HSE06 hybrid DFT gives Ge2 Mg1 Sb7 Te14 in #156 (middle pair) a theoretical gap between filled and empty levels of 0.000 eV. DFT (PBEsol) gives iron incorporated on the gallium sublattice (site 1 of 6) in As4 Ga6 In1 P3 in #160 (1 in 18) (remark: doubtful: it relaxed to a cell whose proportions differ from the given one's by over 8%) a theoretical gap between filled and empty levels of 0.000 eV. DFT (PBEsol) predicts that a neutral arsenic vacancy defect in As1 Ga1 In3 P3 in #156 (32-atom cell) has a theoretical gap between filled and empty levels of 0.000 eV. DD-r2SCANH gives antimony incorporated on the calcium sublattice (site 2 of 2) in two-layer pseudowollastonite (monocalcium silicate) in #15 (1 in 6) a theoretical gap between filled and empty levels of 3.846 eV, a net spin moment of the cell of 1 μB and a largest spin moment on one atom of 0.174 μB. HSE06 hybrid DFT gives Pd23 Sn8 Ta1 in #123 a theoretical gap between filled and empty levels of 0.000 eV. r2SCAN meta-GGA predicts that neutral chromium on the copper site in copper chromium disulfide in #160 (28-atom cell) has a theoretical gap between filled and empty levels of 0.072 eV. HSE06 hybrid DFT gives Ge substituting for Ga (site 5 of 5) in InGa5As4Sb2 in P3m1 (1 in 15) a theoretical gap between filled and empty levels of 0.000 eV. MS-B86bl predicts that niobium incorporated on the germanium sublattice in Ag2 Ge1 Te3 in #9 (1 in 6) (remark: doubtful: the moment doesn't fit the electron count, so bands are partly filled on this k-mesh) has a theoretical gap between filled and empty levels of 0.000 eV. CAM-B3LYP gives LiTiP2O7 in P21 a theoretical gap between filled and empty levels of 6.840 eV and a largest spin moment on one atom of 0.775 μB. HSE06 hybrid DFT gives a neutral aluminum vacancy defect in Ag1 Al1 Cd2 Se4 in #121 (32-atom cell) a theoretical gap between filled and empty levels of 0.000 eV. HSE06 hybrid DFT gives bismuth incorporated on the tellurium sublattice (5-fold site) in Fr2 Te3 in #9 (1 in 18) (remark: doubtful: a missing or small moment may come from starting with too little spin, or none) a theoretical gap between filled and empty levels of 0.000 eV. HSE06 hybrid DFT predicts that Hg23 Li1 Se12 Te12 in #8 has a theoretical gap between filled and empty levels of 0.000 eV. DFT (PBEsol) gives Cu2 Hg1 S2 Se2 Si1 in #5 a theoretical gap between filled and empty levels of 0.183 eV. r2SCAN+rVV10 gives lithium incorporated on the cobalt sublattice in Al1 Co1 Mn2 in #216 (1 in 8) a theoretical gap between filled and empty levels of 0.000 eV. PBEsol0 gives silver incorporated on the silicon sublattice (site 1 of 2) in 4H-carborundum in #186 (6.25% Ag) a theoretical gap between filled and empty levels of 0.000 eV. r2SCAN meta-GGA gives silicon incorporated on the phosphorus sublattice (site 1 of 2) in As3 In6 P2 Sb1 in #1 (1 in 4) a theoretical gap between filled and empty levels of 0.000 eV. rev-vdW-DF2 gives bismuth incorporated on the magnesium sublattice (site 2 of 2) in magnesium monosulfide in #59 (1 in 24) a theoretical gap between filled and empty levels of 0.420 eV. DFT (PBEsol) gives arsenic incorporated on the sulfur sublattice (site 3 of 3) in Pb2 S1 Se1 in #8 (11.1% As) a theoretical gap between filled and empty levels of 0.000 eV. DFT (PBEsol) predicts that arsenic incorporated on the tin sublattice in antiperovskite Sr3SnO in #221 (14.3% As) has a theoretical gap between filled and empty levels of 0.000 eV. r2SCAN meta-GGA predicts that Al substituting for Zn (site 3 of 4) in Mg3Zn4Se7 in R3m (8.33% Al) has a theoretical gap between filled and empty levels of 0.000 eV. DD-PBE0 gives a neutral zinc vacancy defect in Cd1 Mg1 O3 Zn1 in #115 (48-atom cell) a theoretical gap between filled and empty levels of 1.926 eV, a net spin moment of the cell of 2 μB and a largest spin moment on one atom of 0.471 μB. rev-vdW-DF2 predicts that aluminum incorporated on the boron sublattice in B12 Ca1 Sn1 in #225 (1 in 48) has a theoretical gap between filled and empty levels of 0.058 eV. rVV10 predicts that tin incorporated on the bismuth sublattice in Bi1 Ge1 Te3 in #162 (1 in 6) has a theoretical gap between filled and empty levels of 0.000 eV. WC predicts that Mn substituting for Zn in ZnMoO4 in P2/c (1 in 4) has a theoretical gap between filled and empty levels of 0.573 eV.